We ran DFT (LDA) on beta-WB in Cmcm and found that its formation energy is -0.4 eV per atom. When WB (tetragonal, I41/amd) is measured, the formation enthalpy is -66.1 kJ/mol (298 K).
We ran r2SCAN+D3(BJ) on GeSn2S5Se in P3m1 and found that its volume is 22 Å³ per atom.
When Pb$_2$Na$_2$S$_3$ in C2/m (-0.75% uniaxial strain along [001]) is calculated with DFT-PBEsol (remark: without LO-TO splitting), the highest zone-center phonon is 253 cm⁻¹.
We ran optB86b-vdW on CuNi$_2$Hf$_3$ in P4/mmm and found that its volume is 16 Å³ per atom.